Task: estimate the r2SCAN result for CuGdBaTe$_3$ in Cmcm, #63.
Answer: shear modulus 17 GPa and Young's modulus 44 GPa

Task: estimate the a fit to the RPA's screening (on r2SCAN's bands) result for Hf$_2$N$_2$S in P-3m1, #164.
Answer: inverse range of the screening 1.45 Å⁻¹